compound	system	method	remark	Al 2p3/2 core-level binding energy (CLBE, from the surface's pre-adsorption vacuum level, aligned to one measured peak) [eV]
fluorinated MgO(111), with 13.1 bridging F per nm²	Al atom (bonded to 3 Cl, and to F of the surface) of intact adsorbed AlCl3, θ = 1.09 nm⁻²	HSE06 ΔSCF on r2SCAN+rVV10 geometries	its lab check passed, but had no case like this; its calibration, in a metal, may not carry over	80.78